La2AsTe (P4/mmm) was studied in SevenNet-0 (machine-learned potential) (remark: without LO-TO splitting), where its ω_max(Γ) equals 139 1/cm.